First-principles data

Cd2 Hg2 S1 Te3 (Cm) by r2SCAN+D3(BJ) (remark: doubtful: it includes the strain energy of another functional's geometry) => E_form -0.36 eV/atom